Calculations on the gas-phase dissociation WOBr⁻ → WO + Br⁻ with ωB97M-V//ωB97X-D3(BJ) (remark: not checked against measurements; a ground state's spin is unsure) yield an energy of dissociation at 0 K of 2.46 eV.
With transition-state theory on rev-vdW-DF2//r²SCAN+rVV10, we obtain for the reaction O-TaCl4* + GeH4 → O-TaHCl3* + GeH3Cl (ligand swap with a co-reactant; following O-H* + TaCl5 → O-TaCl4* + HCl; the grafted Ta is bonded to one O and one OH of the surface) on α-cristobalite SiO2(101) with 4.9 single silanols per nm² (1.63 nm² cell) (remark: not checked against measurements; the products lie above the transition state) a log10 of the rate constant in s⁻¹ from the adsorbed state at 300 °C of 2.4 and a log10 of the rate constant in s⁻¹ from the adsorbed state at 400 °C of 3.8.
With r²SCAN+rVV10, we obtain for w-AlN:Er with Er at 4.17% of cation sites (zero pressure, one Al46Er2N48 SQS) (remark: not checked against measurements) a unit-cell parameter a of 3.131 angstrom and a cell length c of 5.001 angstrom.
With LAK on r²SCAN geometries, we obtain for an O atom (bonded to 2 In and 1 Ga; 3.10 Å from the defect) at an O vacancy (charge 0; the missing O was bonded to 1 In, 1 Ga and 1 Zn; nearest metals Zn at 1.3 Å, Ga at 2.0 Å, In at 2.4 Å, Ga at 3.2 Å and Ga at 3.5 Å) in amorphous InGaZnO4 (cooled at 270 K/ps) (remark: such values missed their lab check; a learned potential made the glass) a C_Q(¹⁷O) of 4.17 MHz.
Calculations on the reaction Ru(chd)(CO)3 → Ru(chd)(CO)2* + CO (neutral ligand's displacement; chd = 1,3-cyclohexadiene) on hydroxylated α-Al2O3(0001), with 15.3 bridging OH per nm² (1.37 nm² cell) with transition-state theory on HSE06-D3(BJ)//r²SCAN+rVV10 (remark: not checked against measurements; a higher saddle may lie on the way; a lower path may exist; the saddle may be that of another motion) yield a log10 of the rate constant in s⁻¹ from the adsorbed state at 100 °C of -10.4, a log10 of the rate constant in s⁻¹ from the adsorbed state at 200 °C of -5.3, a log10 of the rate constant in s⁻¹ from the adsorbed state at 300 °C of -2.0 and a log10 of the rate constant in s⁻¹ from the adsorbed state at 400 °C of 0.4.
Calculations on the etch step HF(g) → F (on 2 Cu) + H (on 3 Cu) (HF breaking its H-F bond) on clean (110) surface of copper (1.08 nm² supercell) with RPBE//r²SCAN+rVV10 (remark: not checked against measurements) yield a binding energy of the reactant on the surface before reaction (negative if bound) of 0.01 eV and a reaction energy ΔE_r from the isolated reactants to the product of -0.23 eV.
With RPBE//rev-vdW-DF2, we obtain for the reaction SiCl(CH3)3* → SiCl(CH3)2* + CH3* on Ir(111) (remark: a lower path, on which other bonds change too, may exist) a saddle-point energy with respect to the gaseous reactant of 1.92 eV.
With r²SCAN+rVV10, we obtain for a perovskite cell of 8 CaTiO3 units with co-substitution of 2 Ca by La and 2 Ti by Al (one SQS realization, zero-stress geometry, s.g. P1, a ≤ b ≤ c in pseudocubic notation) (remark: not checked against measurements; the perovskite cell's tilts and polarity may come from its cation order; the cell is polar, so this may be a frozen ferroelectric's response; includes local shifts around the defects) a P_ion (formal charges) of 5.6 μC/cm².
With r²SCAN, we obtain for a Zn atom (bonded to 4 O; 3.38 Å from the defect) at interstitial H (charge +1; as a hydroxyl; nearest metals Ga at 2.4 Å, In at 2.6 Å, In at 2.7 Å, In at 3.0 Å and Ga at 3.3 Å) in amorphous indium gallium zinc oxide with an atomic ratio of In:Ga:Zn = 2:2:1 (remark: not checked against measurements; a learned potential made the glass; includes a lasting rearrangement of the glass; without the cell's charged background, about 0.2 eV higher per unit of positive charge; with the core hole its sign may differ) an initial-state contribution to the Zn 1s binding energy shift from the average over Zn atoms in the defect-free film of -0.04 eV and a Zn 1s binding energy shift in the initial-state approximation, relative to the same atom without the defect of 0.13 eV.
Calculations on the gas-phase addition MoO2Cl2 + CH3OH → MoO(CH3O)(OH)Cl2 with ωB97M-V//ωB97X-D3(BJ) yield an Eckart transmission coefficient for the highest-energy transition state at 100 °C of 4, an Eckart transmission coefficient for the highest-energy transition state at 200 °C of 2.2, an Eckart transmission coefficient for the highest-energy transition state at 300 °C of 1.7 and an Eckart transmission coefficient for the highest-energy transition state at 400 °C of 1.5.
Calculations on the mean spectrum of 8 random O atoms in amorphous indium gallium zinc oxide with an atomic ratio of In:Ga:Zn = 1:3:2 (undefected host, quenched structure no. 2, broadening width 1 eV, energies corrected to reproduce the experimental peak in ZnO) with r²SCAN with half a core hole (remark: such values missed their lab check; a learned potential made the glass) yield an O K-edge XANES onset energy at σ = 0.25 Mb of 532.44 eV, an absorption-weighted mean photon energy ⟨E⟩ at the O K edge from 528 to 548 eV of 538.98 eV and a X-ray energy at which the O K-edge absorption has its only peak of 536.2 eV.
With r²SCAN+rVV10, we obtain for layered hexagonal (held flat) AlN with Sc on 41.7% of the cation sites (clamped to the wurtzite phase's (0001) plane at -3% biaxial strain, one quasi-random Al28Sc20N48 cell) (remark: not checked against measurements) a relative energy (wurtzite film = 0) of 397.9 meV per formula unit.